DFT results

When tetragonal Cd6Li (P4/mmm) is calculated with DFT (r2SCAN), the net magnetic moment is 0.00 μB/atom. When Cu3Co3Te2O12 (I213) is calculated with r²SCAN+U, the net magnetic moment is 0.15 μB/atom. We ran DFT (r2SCAN) on orthorhombic PdCuSbS3 (P2_12_12_1) and found that its net magnetic moment is 0.00 μB/atom. We ran DFT (r2SCAN) on trigonal Nb4Ti3Ba8O24 (P3m1) and found that its net magnetic moment is 0.00 μB/atom. When tetragonal MnLiN2 (I-42d) is calculated with DFT (r2SCAN), the net magnetic moment is 0.00 μB/atom. When tetragonal PdNiGe (P4/nmm) is calculated with DFT (r2SCAN), the net magnetic moment is 0.00 μB/atom. We ran DFT (r2SCAN) on hexagonal Pt3Pa (P6_3/mmc) and found that its net magnetic moment is 0.00 μB/atom. We ran DFT (r2SCAN) on orthorhombic Hf5LuSi4 (Amm2) and found that its net magnetic moment is 0.00 μB/atom.